Calculated properties

Q: What does r2SCAN+rVV10 give for the band of the N-H stretch of NH bonded to Hf and N (one mode per cell) at the reacting site after the step O-HfCl3* + N2H4 → O-HfCl2(NHNH2)* + HCl (earlier: HfCl4 binds at O-H and loses Cl as HCl) on (101) surface of α-cristobalite SiO<sub>2</sub> with 4.9 Q³ silanols/nm² (1.6 nm² surface cell) (remark: not checked against measurements; the product may have lower forms)?
A: The IR band intensity per simulation cell (electric field along the surface normal) is 2.3 km/mol.

Q: What does RPBE//r2SCAN+rVV10 give for the reaction PH3(g) → PH2* + H* (dissociative adsorption; PH2 goes to the Si atom and H to the P atom) at the two atoms of one dimer (bare Si and bare P) on clean Si(001)-(2×1) (2.36 nm² supercell) (remark: not checked against measurements; the adsorbed state is at another site)?
A: The reactant adsorption energy (negative if bound) is -0.65 eV.

Q: What does rev-vdW-DF2 give for Hdmpd adsorbed on Ru(10-15) (Hdmpd: 2,4-dimethyl-1,3-pentadiene)?
A: The change in zero-point energy upon adsorption is -0.01 eV, the net adsorbate charge (Bader partitioning of the electron density) is -0.36 e, the adsorption-induced work function change at a coverage of one adsorbate per 1.35 nm² is -0.54 eV and the harmonic ν<sub>max</sub> of the adsorbate is 3041 1/cm.

Task: estimate the HSE06+rVV10 on r2SCAN+rVV10 geometries result for 1H-WSe<sub>2</sub> monolayer, free-standing, with two side-by-side Se vacancies in the upper Se plane and one Ni atom (remark: the same calculation in r2SCAN+rVV10 missed its lab check).
Answer: E<sub>b</sub> at the lowest-energy site, relative to the free atom (positive = bound) 3.63 eV, E<sub>TS</sub> − E<sub>free</sub> atom for penetration through the sheet -0.39 eV, lowest-energy-site energy with respect to an adatom on the pristine monolayer -1.84 eV and transition-state energy for passing through the sheet, relative to an adatom on the pristine sheet 1.39 eV

Q: What does r2SCAN with semicore states give for a Zn atom (bonded to 4 O at 1.89 to 2.02 Å) in amorphous 2:2:1 indium-gallium-zinc oxide (sample 3, generated by quenching, no defect introduced) (remark: such values missed their lab check; a learned potential made the glass)?
A: The ⁶⁷Zn NQCC (C_Q) is -25.7 MHz.

Task: estimate the r2SCAN+rVV10 result for the reaction Hthd → C11H19O2* + H* (in which further bonds part too; Hthd = 2,2,6,6-tetramethyl-3,5-heptanedione (enol)) on bare (110) face of tungsten (surface cell area 1.48 nm²).
Answer: transition-state Bader charge of the reacting W atom 0.31 e, transition-state Bader charge of the reacting C atom -0.25 e and transition-state Bader charge of the reacting H atom -0.17 e

Task: estimate the HSE06 on r2SCAN geometries result for an O atom (of a hydroxyl; neighbours Zn at 1.97 Å (which has 4 O), In at 2.28 Å (6 O), In at 2.45 Å (6 O); H at 0.992 Å; 0.99 Å from the defect) at interstitial H (charge -1; as a hydroxyl; nearest metals In at 2.6 Å, Zn at 2.6 Å, In at 2.7 Å, In at 2.8 Å and Zn at 2.9 Å) in amorphous In-Ga-Zn oxide (In:Ga:Zn = 10:1:1) (remark: such values missed their lab check; a learned potential made the glass; it may ionize in a larger cell; metals trap two of the electrons, and in HSE06 such forms are almost never as stable as charge +1).
Answer: C_Q(¹⁷O) -4.71 MHz and EFG asymmetry parameter η 0.43

Q: What does rev-vdW-DF2 give for the surface reaction SiHN(C(CH<sub>3</sub>)(NCH<sub>3</sub>))(CH<sub>3</sub>)(ads) → Me-amd(ads) + SiH(ads) on NiSi<sub>2</sub>(111) (Si termination) (Me-amd: N,N'-dimethylacetamidinate) (remark: the barrier may be too low, as DFT didn't follow the whole path)?
A: The N-Si bond length in the transition state (breaking bond) is 2.99 Å, the modulus of the imaginary harmonic frequency of the transition structure on a rigid slab is 31 1/cm, the net atomic Bader charges summed over the adsorbate in the transition state is -0.64 e and the ZPE(TS) − ZPE(reactant state) is -0.11 eV.

Q: What does r2SCAN on r2SCAN+rVV10 geometries give for one He atom in non-crystalline SiCN hydrogenated to 21 at.% H (cell formula Si<sub>46</sub>N<sub>32</sub>C<sub>26</sub>H<sub>28</sub>) (remark: not checked against measurements; the glass is a bond-switching model)?
A: The 5-cell median of the bottleneck energy on the easiest permeation path through the glass, relative to the permeant in vacuum is 0.67 eV and the median E<sub>a</sub> for diffusion (highest transition state on the easiest route through the glass vs. the most stable site, n = 5 cells) is 0.64 eV.

Q: What does r2SCAN give for O_i defect in amorphous In-Ga-Zn oxide, cation ratio In:Ga:Zn = 3:1:2 (charge state -1, bond lengths O–Zn 1.94 and 2.11 Å, O–In 2.26 Å) (remark: a learned potential made the glass)?
A: The Bader charge on that O atom is -0.96 e.

Q: What does ωB97M-V/SMD//B3LYP-D4 give for the second intermediate in the aqueous cleavage of the Si-P bond of SiH2(OH)-PH2 (a cluster model of phosphorus-doped silicon) by F⁻ (3 further explicit waters, etchant at 1 mol/L, associative path; at this point: with the bond broken and a new group on the center)?
A: The intrinsic atomic orbital partial charge on the central silicon atom is 1.43 e, the IAO-derived partial atomic charge on the P being displaced is -0.61 e and the WBI(Si–F, new bond) is 0.59.

Q: What does rev-vdW-DF2 give for the reaction Ni(Me-amd)2* → Ni(Me-amd)* + Me-amd* on Al/Ni-terminated NiAl(110) (Me-amd: N,N'-dimethylacetamidinate) (remark: this method puts whole depositions too far uphill)?
A: The ΔE<sub>r</sub> (each adsorbed species calculated separately) is -0.01 eV.

Q: What does r2SCAN+rVV10 give for a surface Co atom (bonded to 7 Si, and to As of the adsorbate; 0.4 Å below the adsorbate-free surface's top heavy atom) beside intact adsorbed AsH3 on clean Si-Co-Si trilayer-terminated CoSi<sub>2</sub>(111) (surface coverage 0.91 nm⁻²)?
A: The Co-Si bond length (min) is 2.30 Å, the longest Co–Si bond length is 2.48 Å and the Co–As bond length to the adsorbate is 2.29 Å.

Q: What does RPBE-D3//r2SCAN+rVV10 give for NH<sub>2</sub> adsorbed on OH-terminated amorphous Al<sub>2</sub>O<sub>3</sub> (7.2 OH nm⁻²) (0.90 intact molecules per nm²) (remark: not checked against measurements; one small patch, and a learned potential made the glass; the surface is metastable, as it has a lower form)?
A: The adsorbate binding energy E<sub>b</sub> (more negative = stronger binding) is -0.96 eV.

Task: estimate the r2SCAN result for interstitial H in InGaZnO4 (space group P2/m) (Ga and Zn ordered in rows, charge +1, C1 but nearly Cs symmetry, local vibrational mode: the 2nd highest of 3, a bend or wag of H across its bond to O).
Answer: ¹⁶O → ¹⁸O isotope shift of the harmonic frequency for an O atom 0.97 Å from the defect H atom -2.5 1/cm

Task: estimate the ωB97M(2)//PBE0-D3(BJ) result for the gas-phase reaction VCp2 + HF → VCpF + CpH (remark: not checked against measurements; the saddle lies below the separated products; the barrier from the reactants' complex may be much higher).
Answer: Δ‡H (one step, 298 K, from separated reactants) 77.7 kJ mol⁻¹